{"compound": "Sn2Ca6NF", "space_group": "Fm-3m", "system": "temperature: 600, bands: hse06, doping: 19", "method": "Boltzmann transport at a constant relaxation time (r2SCAN's bands fitted to HSE06's, without spin-orbit coupling)", "n-type Seebeck coefficient S (10¹⁹ cm⁻³, 600 K, CRTA) [μV K⁻¹]": -254, "m*_cond (10¹⁹ electrons/cm³, 600 K) [m0]": 0.19, "Fermi surface complexity factor at an electron concentration of 10¹⁹ cm⁻³ and 600 K": 2.5, "power factor S²σ at optimal electron doping at 600 K for a relaxation time of 10 fs [μW/(cm K²)]": 12.5, "n-type PF_max (best axis, 600 K, τ = 10 fs) [μW/(cm K²)]": 12.5, "n-type power factor anisotropy at 600 K (best-axis peak over worst-axis value at the same doping)": 1.0}
{"compound": "double perovskite strontium copper tellurate", "method": "r2SCAN+U", "mean free path at which the normalized cumulative κph reaches 0.5 at 300 K in r²SCAN+U BTE calculations [nm]": 11.7, "relative weight of four-phonon processes in the scattering of heat-conducting phonons at 300 K (r2SCAN+U Boltzmann transport) [%]": 13.0}
{"compound": "CoRu2S4", "space_group": "R3m", "method": "r2SCAN meta-GGA", "density [g/cm^3]": 5.66, "decomposition energy (negative if stable) [meV/atom]": 115, "cohesive energy per atom [eV atom⁻¹]": 4.65, "total density of states (TDOS) at EF [per eV per atom]": 0.13}
{"compound": "Zr2SiAsPo2", "space_group": "P-4m2", "method": "the bands' velocities (r2SCAN, with PBEsol's spin-orbit correction)", "unscreened free-carrier plasma energy (r2SCAN meta-GGA, any SOC correction included) [eV]": 3.49}
{"compound": "Zn2Ge3O8", "space_group": "P4332", "method": "Boltzmann equation in r2SCAN", "relative coherence contribution to the lattice thermal conductivity at 300 K (BTE, r2SCAN) [%]": 4.66, "r2SCAN Boltzmann-transport lattice thermal conductivity anisotropy (highest/lowest direction) at 300 K": 1.00, "lattice thermal conductivity along the least conductive direction at 300 K (r2SCAN) [W/mK]": 10.96, "⟨Γ/ω⟩ (phonon BTE, r2SCAN, 300 K) [%]": 1.44, "Tr(κL)/3 at 300 K from DFT (r2SCAN) and the Boltzmann transport equation [W/mK]": 10.96}
{"compound": "ScCoGa5", "space_group": "P4/mmm", "system": "(001) surface, no spin", "method": "r2SCAN meta-GGA", "E_surf [J m⁻²]": 1.25}
{"compound": "SnRhLa3", "space_group": "Pnma", "method": "r2SCAN meta-GGA", "density [g/cm^3]": 6.90, "cohesive energy per atom [eV atom⁻¹]": 4.90, "total density of states (TDOS) at EF [per eV per atom]": 0.73}
{"compound": "Zn2Au4Pa3", "space_group": "C2/m", "method": "r2SCAN+rVV10, harmonic", "r2SCAN frequency of the softest cell-doubling mode (imaginary shown as negative) [cm⁻¹]": 31, "highest optical phonon frequency at the Gamma point calculated with r2SCAN without LO/TO splitting [cm⁻¹]": 199, "min. optical phonon freq. at Γ (DFT-r2SCAN, neg. if imag.) [cm⁻¹]": 42, "mean vibrational frequency from the r²SCAN functional [cm⁻¹]": 107, "phonon zero-point energy computed with the r2SCAN functional [meV/atom]": 19.8, "upper edge divided by lower edge of the lowest-frequency gap in the r2SCAN phonon spectrum (set to 1 without a gap)": 1.24}
{"compound": "ordered Sn0.875Si0.125O2", "space_group": "Immm", "method": "r2SCAN meta-GGA", "calculated band gap [eV]": 1.93}
{"compound": "strontium lutetium oxide", "space_group": "Pnma", "method": "HSE06 hybrid DFT", "calculated minimum direct band gap [eV]": 5.30}
{"compound": "Sn4Mg4Ca3", "space_group": "Immm", "method": "r2SCAN+rVV10", "G [GPa]": 32, "Young's modulus of elasticity [GPa]": 78}
{"compound": "HfMnSr2O6", "space_group": "I4/m", "method": "HSE06 hybrid DFT", "calculated band gap [eV]": 3.50}